Calculated properties

Q: What does r2SCAN+U give for Sr$_{4}$MgFe$_{3}$O$_{12}$ (Im-3m)?
A: The states at the Fermi level per eV per atom of its element (Sr 4d) is 0.018, the states at the Fermi level per eV per atom of its element (Fe 3d) is 0.10 and the states at the Fermi level per eV per atom of its element (O 2p) is 0.41.

Q: What does DFT (r2SCAN) give for Zr$_{2}$GeN (P6$_{3}$/mmc)?
A: The mean interband ε2 from 800 to 2500 nm is 31.